{"formula": "SrIrGe3", "sg": "I4mm", "xc": "HSE06", "density of states within about 0.4 eV of the Fermi level [states/eV per atom]": 0.300}
{"formula": "Mg2PdGa3", "sg": "P6_3/mmc", "case": "Cd-for-Ga substitution, site fraction 1/18", "xc": "PBEsol", "density of states within about 0.4 eV of the Fermi level [states/eV per atom]": 0.282}
{"formula": "HfTiZr2Ni2Si6", "sg": "Cm", "xc": "r2SCAN", "density of states within about 0.4 eV of the Fermi level [states/eV per atom]": 0.568, "energy of mixing from TiZrNiSi3 and HfZrNiSi3 in the Amm2 structure [meV/atom]": 13.50}
{"formula": "güggenite (MgCu2O3)", "case": "Na-for-Cu substitution, 12.5% Na doping", "xc": "r2SCAN", "density of states within about 0.4 eV of the Fermi level [states/eV per atom]": 0.342}